Computed values

* VEuO₄ (space group I4₁/amd): r2SCAN meta-GGA formation energy -3.0 eV/atom